Simulation summary

Re2CoZn [P4mm], on the lattice of Mn2CoZn / PET-OMat-S (machine-learned potential) / lowest ω_opt(Γ) (< 0 if imaginary): 157.8 cm⁻¹
Zr₃S₃Se₂Te [P3m1], biaxially strained by -0.8% in the (0001) plane / rVV10 / lowest ω_opt(Γ) (< 0 if imaginary): 21.90 cm⁻¹